Calculated properties

Formula, System, Theory, Remark, Quadrupolar coupling C_Q(²H) [MHz], EFG asymmetry parameter η
amorphous indium gallium zinc oxide with an atomic ratio of In:Ga:Zn = 2:3:1, "H atom (neighbours Zn at 1.82 Å (which has 3 O), In at 2.05 Å (5 O); nearest O at 2.47 and 2.51 Å) at an O vacancy with one H 2.5 Å away (charge -1; as H on metal; the missing O was bonded to 2 In, 1 Ga and 1 Zn; the metals nearest to the vacant site are In at 1.6 Å, Ga at 1.7 Å, Zn at 2.3 Å, In at 2.6 Å and In at 3.5 Å)", r2SCAN, "such values missed their lab check, which had only other elements; a learned potential made the glass; metals trap two of the electrons, and in HSE06 such forms are almost never as stable as charge +1", 0.033, 0.54
amorphous indium gallium zinc oxide with an atomic ratio of In:Ga:Zn = 2:1:3, "H atom (neighbours Zn at 1.54 Å (which has 3 O), In at 2.20 Å (5 O); nearest O at 2.34 and 2.42 Å) at an O vacancy with one H 3.6 Å away (charge -1; as H on metal; the missing O was bonded to 1 In, 2 Ga and 1 Zn; the metals nearest to the vacant site are Ga at 1.3 Å, In at 1.7 Å, Zn at 2.7 Å, Ga at 3.1 Å and Zn at 3.3 Å)", r2SCAN, "such values missed their lab check, which had only other elements; a learned potential made the glass; metals trap two of the electrons, and in HSE06 such forms are almost never as stable as charge +1", 0.068, 0.23
amorphous InGaZnO4 of low density (4.75 g/cm³), "H atom (neighbours Ga at 1.63 Å (which has 3 O), In at 2.25 Å (5 O); nearest O at 2.64 and 2.67 Å) at an O vacancy with one H 4.1 Å away (charge +1; as H on metal; the missing O was bonded to 2 Ga and 1 Zn; the metals nearest to the vacant site are Zn at 2.0 Å, Ga at 2.5 Å, Ga at 3.3 Å, In at 3.6 Å and In at 3.7 Å)", LAK on r2SCAN geometries, "such values missed their lab check, which had only other elements; a learned potential made the glass; includes a lasting rearrangement of the glass", 0.056, 0.35
amorphous Ga-Zn oxide (Ga:Zn = 2:1), "H atom (of a hydroxyl; nearest O at 0.977 and 2.31 Å; its O has Ga at 1.89 Å (which has 4 O), Zn at 2.15 Å (4 O), Zn at 2.15 Å (5 O)) at interstitial H (charge +1; as a hydroxyl; nearest metals Ga at 2.3 Å, Zn at 2.6 Å, Zn at 2.6 Å, Ga at 3.1 Å and Zn at 3.1 Å)", LAK on r2SCAN geometries, "such values missed their lab check, which had only other elements; a learned potential made the glass", 0.264, 0.08